DFT-PBEsol gives Ta$_2$GaC MAX phase (+2.25% uniaxial strain parallel to [1$\bar{1}$00]) a volume per atom of 14 Å3/atom. DFT-r2SCAN gives ScZnIn$_2$ (space group P4/mmm, no. 123) a volume per atom of 20 Å3/atom. DFT-PBEsol gives CaNb2O6 (space group C2/m) a Voigt–Reuss–Hill shear modulus of 49.90 GPa, a VRH-averaged elastic modulus E of 128.4 GPa, a ν$_H$ of 0.287, an aggregate compressional wave velocity V$_P$ of 6.193 km/s and a transverse elastic wave velocity in the polycrystal of 3.385 km/s. DFT-r2SCAN gives Ni$_2$CoSn (space group F$\bar{4}$3m, no. 216) (remark: doubtful) a volume per atom of 13 Å3/atom.